DFT results

At the PBEsol + transition-state theory with r2SCAN vibrations level, Ni5Al3 [Cmmm] (0.2 at.% excess Al, with the a axis shorter than b) (remark: the same calculation in r2SCAN missed its lab check on diffusion in compounds; a lower path may exist) shows a Arrhenius activation energy at 300 °C of the net-transport (not tracer) diffusivity of Ni (along c) of 2.75 eV, a log10 of the net-transport (not tracer) diffusivity of Ni in cm²/s at 100 °C (along c) of -39.0, a log10 of the net-transport (not tracer) diffusivity of Ni in cm²/s at 300 °C (along c) of -26.1 and a log10 of the net-transport (not tracer) diffusivity of Ni in cm²/s at 400 °C (along c) of -22.5.